{"compound": "Cd4ZnHgS3Te3", "space_group": "Cm", "method": "PBEsol", "energy of mixing ΔE_mix (reference states: Cd4Hg2S3Te3 and Cd4Zn2S3Te3, both in space group Cm) [meV per atom]": -4.820}